DFT results

At the r²SCAN level, Mg2AgGa5 (I4/mmm) shows a nearest neighbours (Ga–Ga) of 2.69 Å, a nearest neighbours (Mg–Ga) of 2.80 Å and a nearest neighbours (Mg–Ag) of 2.82 Å. According to r2SCAN+rVV10, KTl3In2Cl6 (C2/m, No. 12) has a nearest neighbours (K–Cl) of 3.08 Å, a nearest neighbours (In–Cl) of 3.14 Å and a nearest neighbours (Tl–Cl) of 3.14 Å.